First-principles data

transition-state theory on r2SCAN+rVV10 run on hydrogen-terminated silicon (111) with one Si-H bond per top-layer atom, etch step (*Si)SiHCl2 + HF(g) → *SiH + SiHCl2F(g) (HF breaking the last Si-Si back bond), 1.15 nm² cell (remark: this method missed its lab check on barriers) finished: log₁₀[r(1 Torr, 25 °C)/s⁻¹] for reaction from the gas phase (r per free site) = -17.1, log₁₀[r(1 Torr, 250 °C)/s⁻¹] for reaction from the gas phase (r per free site) = -8.6, log₁₀[r(1 Torr, 600 °C)/s⁻¹] for reaction from the gas phase (r per free site) = -4.0, log10(k/s⁻¹) for barrier crossing from the adsorbed state at 25 °C = -11.5, log10(k/s⁻¹) for barrier crossing from the adsorbed state at 250 °C = -1.7
transition-state theory on ωB97M-V//r2SCAN+rVV10 with a CCSD(T) cluster correction run on amorphous SiO2 with 4.1 OH groups per square nanometer, reaction O-SiHMe2* + H2O → O-SiMe2(OH)* + H2 (co-reactant's ligand exchange; following O-H* + SiH2Me2 → O-SiHMe2* + H2; the grafted Si is bonded to one O of the surface), 1.45 nm² cell (remark: r2SCAN+rVV10 missed its lab check on barriers; one patch of a glass that a learned potential made) finished: log10 of the gas-surface reaction rate in s⁻¹ per free site at a reactant gas pressure of 1 Torr and 100 °C = -13.0, log10 of the gas-surface reaction rate in s⁻¹ per free site at a reactant gas pressure of 1 Torr and 200 °C = -10.2, log10 of the gas-surface reaction rate in s⁻¹ per free site at a reactant gas pressure of 1 Torr and 300 °C = -8.3, log10 of the gas-surface reaction rate in s⁻¹ per free site at a reactant gas pressure of 1 Torr and 400 °C = -7.0, log10(k/s⁻¹) from the adsorbed state at 100 °C = -8.6, log10(k/s⁻¹) from the adsorbed state at 200 °C = -4.6
transition-state theory on HSE06-D3(BJ)//r2SCAN+rVV10 run on clean Si(001)-(2×1) surface, reaction SbH3(g) → SbH2* + H* (dissociative adsorption; SbH2 goes to the Si atom and H to the Ge atom) at the two atoms of one dimer (bare Si and bare Ge), 2.36 nm² cell (remark: r2SCAN+rVV10 missed its lab check on barriers; a lower path may exist) finished: log10 of the gas-surface reaction rate in s⁻¹ per free site at a reactant gas pressure of 1 Torr and 1000 °C = 4.4, log10(k/s⁻¹) from the adsorbed state at 400 °C = 7.4, log10(k/s⁻¹) from the adsorbed state at 600 °C = 8.5, log10(k/s⁻¹) from the adsorbed state at 800 °C = 9.3, log10(k/s⁻¹) from the adsorbed state at 1000 °C = 9.7
transition-state theory on RPBE//r2SCAN+rVV10 run on otherwise H-covered Ge(110), reaction SiH3CH3(g) → SiH3* + CH3* (dissociative adsorption) at two bonded surface atoms (bare Ge and bare Ge), 1.36 nm² cell (remark: r2SCAN+rVV10 missed its lab check on barriers) finished: log10 of the gas-surface reaction rate in s⁻¹ per free site at a reactant gas pressure of 1 Torr and 300 °C = -17.3, log10 of the gas-surface reaction rate in s⁻¹ per free site at a reactant gas pressure of 1 Torr and 400 °C = -14.5, log10 of the gas-surface reaction rate in s⁻¹ per free site at a reactant gas pressure of 1 Torr and 500 °C = -12.4